Task: estimate the r²SCAN result for Mn3FeAl11 (P1) (no spin).
Answer: atomic volume 13.6 Å³ per atom

Q: What does r2SCAN+rVV10 give for the magnesium scandium tantalum sulfide MgSc2TaS6 (C2/m)?
A: The density is 4.01 g cm⁻³, the formation energy ΔEcp relative to the most competing phases is 31 meV atom⁻¹, the atomization energy per atom is 5.49 eV per atom and the total density of states (TDOS) at EF is 0.07 per eV per atom.

Q: What does r2SCAN+rVV10 give for the molybdenum gold phosphide MoAu5P4 (P21/m) (no spin)?
A: The density is 10.82 g cm⁻³, the atomization energy per atom is 4.10 eV per atom and the total density of states (TDOS) at EF is 0.216 per eV per atom.

Q: What does r2SCAN+U give for the manganese oxide Mn2O3 (C2/c)?
A: The density is 5.09 g cm⁻³.
In the lab, Mn2O3 (phase not stated) shows a density of 4.8 g/cm³.

Task: estimate the r2SCAN+rVV10 result for the (001) surface of AgSbSe (P21/c).
Answer: ionization potential (IP) 4.78 eV

Q: What does r2SCAN+rVV10 give for the iron tin arsenide FeSnAs (P21)?
A: The atomic volume is 18.7 Å³ per atom.

Task: estimate the r2SCAN+rVV10 result for LaY4BiO10 (P-1) (no spin).
Answer: density 6.19 g cm⁻³ and atomization energy per atom 6.58 eV per atom

Q: What does r²SCAN give for CsTi3Bi3 (Immm)?
A: The formation energy is -0.20 eV per atom.

Q: What does r2SCANh give for GeTcO4 (Cmmm)?
A: The atomic volume is 10.1 Å³ per atom.

Q: What does r²SCAN give for the Ti-In-Sn compound TiIn2Sn (P2/m)?
A: The magnetic energy difference ΔE = E_other − EFM (lowest-energy other order) is -20 meV per magnetic atom.

Q: What does r²SCAN give for ReO3-type AlF3?
A: The magnetization M is 0.00 μB/atom.

Task: estimate the r²SCAN result for SrAl2Si2O8 (P-4).
Answer: density 2.78 g cm⁻³, formation energy ΔEcp relative to the most competing phases 84 meV atom⁻¹ and atomization energy per atom 6.33 eV per atom
When SrAl2Si2O8 (phase not stated) is measured, the density is 3.12 g/cm³ (specific gravity).

Q: What does r²SCAN give for the zirconium molybdenum oxide Zr2Mo3O10 (P-1)?
A: The density is 6.06 g cm⁻³, the atomization energy per atom is 6.49 eV per atom and the total density of states (TDOS) at EF is 0.11 per eV per atom.

Q: What does r2SCAN+U give for LiNiOF (Pmmn)?
A: The density is 4.70 g cm⁻³ and the formation energy ΔEcp relative to the most competing phases is 108 meV atom⁻¹.

Q: What does PBEsol+DMFT at 600 K with a fixed double counting, paramagnetic give for the Ti-Nb-Fe-Sn compound TiNb2Fe6Sn3 (Immm) (double counting: fixed, bands: pbesol, kelvin: 600)?
A: The charge gap of the paramagnetic DMFT solution is 0.0 eV, the ratio of the DMFT effective mass to the band mass is 2.40, the DMFT-calculated electronic heat capacity coefficient per f.u. is 86.8 mJ/(mol K²), the largest long-lived local moment of the paramagnet along a single axis from dynamical mean-field theory is 0.70 μ_B and the max. local √⟨m_z²⟩ (DMFT) is 1.85 μ_B.

Q: What does r2SCAN+U give for the nickel scandium ruthenium oxide Ni2ScRuO6 (R3)?
A: The atomic volume is 10.5 Å³ per atom.